formula  space group  functional  remark  heat of formation [eV/atom]
yttrium scandium indium phosphide (YSc2InP4)  I4/mmm, tetragonal  PET-MAD-S 1.6 (machine-learned potential)  -  -1.24
LiCo4PBi2  P4/mmm  WC  doubtful  0.02
CdGeTi2O6  R3, rhombohedral  PBE  -  -2.22
zirconium molybdenum sulfide (ZrMoS4)  P-6m2, hexagonal  LDA  doubtful: it includes the strain energy of another functional's geometry  -1.22
zirconium manganese arsenide (Zr4MnAs)  P4/mcc, tetragonal  PBE  -  -0.44
Ca4Nb2O9  P-3m1  PBE  -  -2.84
lead gallium vanadium oxide (Pb2GaVO6)  Pmm2, orthorhombic  PBEsol  -  -1.83
WTiP2Cl2  P-6m2, hexagonal  MACE-MPA-0 (machine-learned potential)  doubtful: it includes the strain energy of another functional's geometry  -0.07
WReS2Se2  P3m1, trigonal  PBE+D3(BJ)  -  -0.49
Ti4Mo2BN  P-3m1, trigonal  PET-OMat-S (machine-learned potential)  -  -0.44
tin tungsten oxide (SnWO5)  Pm, monoclinic  RPBE  doubtful: it includes the strain energy of another functional's geometry  -1.61
magnesium nickel chromium oxide (MgNiCr4O8)  F-43m, cubic  PBE  doubtful: it includes the strain energy of another functional's geometry  -1.90